Computed values

Within HISS, the (100) surface of Ni5Ru4V4 (I4/m) (t_film = 9.2 Å) is found to have a theoretical band gap of 0.00 eV.
Ta2PtPd4 (C2/m) was studied in SOGGA, where its density of states within about 0.2 eV of the Fermi level equals 0.506 states/eV per atom.